DFT results

AgAuS (space group C2/m) / hybrid DFT (HSE06) / calculated least direct gap 1.90 eV